First-principles data

crystal	system	theory	Mo–Cl distance of the forming or breaking bond in the activated complex [angstrom]	Mo–W distance of the forming or breaking bond in the activated complex [angstrom]	Cl–W distance of the forming or breaking bond in the activated complex [angstrom]
bare W(110)	reaction MoCl5 → MoCl4* + Cl* at a full inhibitor layer of bis(dimethylamino)dimethylsilane (bound by SiMe2(NMe2)2 → SiC4H12N* + C2H6N*; 1.3 per nm²), less one molecule per cell,, 1.48 nm² cell	r2SCAN+rVV10	2.97	3.92	3.27